Calculated properties

At the r2SCAN+U shifted to the HSE06 gap level, Cu₂CoMn₃(PO₄)₆ in P1 shows a RI (long-wavelength limit) of 2.01, a high-frequency dielectric constant of 4.03, a refractive index at 589 nm of 2.26, a long-wavelength birefringence of 0.100, an optical anisotropy Δn (589 nm) of 0.208 and an energy at which direct absorption first reaches 1 per micrometre of 2.20 eV.